DFT results

silver mercury gallium telluride AgHg$_{2}$GaTe$_{4}$ in No. 121, temperature: 300; Boltzmann equation in PET-MAD, on a structure that the potential relaxed and DFT didn't; mean width of the phonons, as a share of their frequency, at 300 K by the Boltzmann equation in a learned potential: 8.05 %
iron oxybromide in No. 59, temperature: 300, grain: 20; Boltzmann equation in PET-OMat, on a structure that the potential relaxed and DFT didn't; mean width of the phonons, as a share of their frequency, at 300 K by the Boltzmann equation in a learned potential: 3.06 %; share of the lattice thermal conductivity that is tunnelling between modes at 300 K by the Boltzmann equation in a learned potential: 1.28 %; share of the heat-carrying phonons' scattering that is by four-phonon collisions at 300 K by the Boltzmann equation in a learned potential: 10.1 %; free path beyond which half of the heat is carried at 300 K by the Boltzmann equation in a learned potential: 60.4 nm